[r2SCAN] Ca2ZrS4 [Pbam, No. 55]: rms displacement u_rms of Ca along [100] at T = 298 K = 0.098 Å, r.m.s. amplitude of vibration of calcium parallel to the b axis at 298 K = 0.141 Å, u_rms,∥c(Ca, 298 K) = 0.087 Å, rms displacement u_rms of Zr along [100] at T = 298 K = 0.117 Å, r.m.s. amplitude of vibration of zirconium parallel to the b axis at 298 K = 0.090 Å, u_rms,∥c(Zr, 298 K) = 0.106 Å
[r²SCAN+U] Ga2CrSbO8 [Cmmm, No. 65]: mean onsite force constant of the gallium atoms = 246 N/m, mean onsite force constant of the chromium atoms = 401 N/m, mean onsite force constant of the antimony atoms = 551 N/m, mean onsite force constant of the oxygen atoms = 245 N/m
[r2SCAN] 18H-SiC [P3m1], at 300 K: lattice thermal conductivity κL = 390 W/(m·K), monoisotopic lattice thermal conductivity = 440 W/(m·K), κL at 100 nm grain size = 85 W/(m·K), lattice contribution to the thermal diffusivity = 180 mm²/s, isochoric heat capacity Cv = 2.14 MJ/(m³ K), anharmonic phonon linewidth as a percentage of phonon frequency (weighted by heat capacity) = 0.13 [experiment: SiC (4H, P63mc): thermal conductivity 4.9 W/(cm K), or 490 W/(m K) (298 K, high purity)]
[r²SCAN+U] Fe3O2(PO4)2 [P2_1/c, No. 14], 300 K: median MFP of heat-carrying phonons = 23 nm, thermal-conductivity-weighted median phonon group velocity = 3.2 km s⁻¹, τ_median of heat-conducting phonons = 6.9 ps
[r²SCAN+U and HSE06] Fe4O(PO4)2 [P2_1/c, No. 14]: static k value = 9.2
[HSE06 + SOC] AgAsS [Pnma, No. 62]: ratio of c-axis electrical conductivity to relaxation time at 300 K without doping = 7.6e-06 ×10¹⁸ per Ω m s, ratio of c-axis electrical conductivity to relaxation time at 600 K without doping = 0.0064 ×10¹⁸ per Ω m s, ratio of c-axis electrical conductivity to relaxation time at 900 K without doping = 0.079 ×10¹⁸ per Ω m s
[r2SCAN] MnP-type molybdenum monoarsenide: temperature coefficient of resistivity at 300 K = 0.37 % per K, volume resistivity at 77 K = 8.4 micro-ohm cm, resistivity of a 8 nm nanowire along the most favorable of the three axes at 300 K = 63 micro-ohm cm, current-weighted carrier mean free path ℓ (300 K) = 3.7 nm, transport relaxation time τtr (Drude model, 300 K) = 9.3 fs, electronic contribution to the thermal conductivity at 300 K (Wiedemann–Franz law) = 13 W/(m·K)
[r2SCAN] CaLaMgAl2Si3O12(OH) [P2_1/m, No. 11]: rms displacement u_rms of H along [100] at T = 298 K = 0.141 Å, r.m.s. amplitude of vibration of hydrogen parallel to the b axis at 298 K = 0.136 Å, u_rms,∥c(H, 298 K) = 0.103 Å, rms displacement u_rms of Si along [100] at T = 298 K = 0.058 Å, r.m.s. amplitude of vibration of silicon parallel to the b axis at 298 K = 0.059 Å, u_rms,∥c(Si, 298 K) = 0.059 Å
[r²SCAN + SOC] LiNdGe [P-62m, No. 189], conduction electrons (remark: The undoped crystal's own electrons and holes change the coefficient by 10 μV/K or more up to 10¹⁹ per cm³ at 300 K, up to 10²⁰ at 600 K and up to 10²⁰ at 900 K, and the second set's often at heavier doping and lower temperature too. Those values hang on the overlap, and on giving electrons and holes the same relaxation time. r2SCAN can close a real gap. In the DFT code and without spin-orbit coupling, HSE06 gives these bands no gap): thermopower S with 1e+18 carriers/cm³ at 600 K = -44 μV K⁻¹, thermopower S with 1e+19 carriers/cm³ at 600 K = -51 μV K⁻¹, thermopower S with 1e+20 carriers/cm³ at 600 K = -79 μV K⁻¹, thermopower S with 1e+21 carriers/cm³ at 600 K = -24 μV K⁻¹
[r2SCAN] Hf2Ru3Sb2 [R3m]: one-dimensional r.m.s. amplitude of vibration of hafnium atoms at 0 K = 0.028 Å, one-dimensional r.m.s. amplitude of vibration of ruthenium atoms at 0 K = 0.032 Å, one-dimensional r.m.s. amplitude of vibration of antimony atoms at 0 K = 0.031 Å
[r2SCAN] hexagonal WSi2 [P6222]: longitudinal piezoelectric e constant maximised over direction = 0.00 C/m2, piezoelectric coefficient d33 maximized over crystal orientation = 0.0 pC/N, max. shear d coefficient = 4.9 pC/N, hydrostatic d coefficient magnitude = 0.0 pC/N, maximum longitudinal piezoelectric voltage coefficient g33* = 0.0 mV m/N, (k_t²)_max = 0.0 %
[r²SCAN+rVV10] palladium phosphide sulfide [Pbcn, No. 60]: mean atomic volume = 18.1 Å³/atom